First-principles data

Crystal, Space group, Case, Functional, Remark, Result
monoclinic In4Ga2AlP7, "Cm, no. 8", "In_i^0 defect, 42-site supercell, all Δμ = 0 relative to the elemental phases", LDA, doubtful: it includes the strain energy of another functional's geometry, formation energy 3.30 eV
orthorhombic SrZn3, "Pmmn, no. 59", "(100)-oriented surface, slab thickness = 10.7 Å", HISS, -, work function 3.55 eV